ordered Sn0.5Ge0.5O2 (No. 82)
functional: DFT (r2SCAN)
harmonic average of the effective mass of holes over crystal directions: 3.615 m0

K6CTe (P-6m2)
functional: DFT-PBEsol
mass per unit volume: 2.047 g cm⁻³
avg. NN distance rNN: 3.174 Å
lattice parameter along the a axis: 5.850 Å
lattice constant c: 10.24 Å
mean Te-site bond distance (CN = 5): 3.426 Å